First-principles data

| crystal | symmetry | case | theory | remark | principal ²⁹Si hyperfine value (smallest in size) [MHz] | principal ²⁹Si hyperfine value (middle in size) [MHz] | principal ²⁹Si hyperfine value (largest in size) [MHz] |
|---|---|---|---|---|---|---|---|
| β-Si3N4 | #176 | silicon-site hafnium paired with silicon-site carbon, charge -3, spin 1/2, about C1 symmetry, nucleus: Si with 4 N at 1.70 to 1.74 Å, 2.6 Å from the atom with the most spin | DFT-HSE06 | the isotropic part lacks core polarization | -88.2 | -88.8 | -100 |